According to LDA on r²SCAN+rVV10 geometries, a free-standing (-101) film of 8 cation layers cut from monoclinic (P21/c) Hf0.5Zr0.5O2 (Hf and Zr in alternate planes, with 3 × (O replaced by NH) on each face per 35 Å² cell) (remark: not checked against measurements) has a γ_surf (mean of both faces, relative to the crystal and free NH3 and H2O at 0 K) of 2.8 J/m2, an E_rel w.r.t. bulk monoclinic P21/c, NH₃(g) and H₂O(g) at 0 K of 776.4 meV per cation and a reaction energy ΔE per replacement of O with NH on the pristine film, consuming NH₃ and releasing H₂O (negative if favourable) of 0.920 eV.
At the one-shot HSE06 on r²SCAN+rVV10 orbitals and geometries level, a free-standing (111) film of 4 cation layers cut from cubic (Fm-3m) HfO2 (bare, held to its symmetry) (remark: not checked against measurements; keeps its phase only while its symmetry is held) shows a γ_surf (mean of both faces) of 1.0 J/m2 and an E − E(bulk monoclinic P21/c) of 574.9 meV per cation.
At the PBEsol on r²SCAN+rVV10 geometries level, an unsupported (-111) nanosheet comprising 2 cationic layers of m-ZrO₂ (P21/c) (no adsorbates) (remark: not checked against measurements) shows a γ_surf (mean of both faces) of 1.1 J/m2, an E − E(bulk monoclinic P21/c) of 731.5 meV per cation and an absolute vacuum-level difference between the two surfaces of 0.00 eV.